Simulation summary

| Crystal | System | Method | Energy of the S = 3/2 state relative to the S = 1/2 state [kJ/mol] |
|---|---|---|---|
| gaseous Cu(hfac)2(C5H6N2) (C5H6N2 has SMILES Cc1ccncn1) | from the crystal with space group I41/a, 8 formula units per primitive cell | r²SCAN on an unrelaxed geometry taken from a crystal | 250 |